First-principles data

Crystal	Theory	Interface energy [J/m²]
Sc3RuC4/InAs(001) interface	r²SCAN	-0.28
PtSn4 on 6H-SiC(000-1)	r²SCAN	1.61
TiCu2Al/In2AsP(110) interface	r²SCAN	0.73
WSi2/Si(111) interface, with segregated Ga	r²SCAN	1.61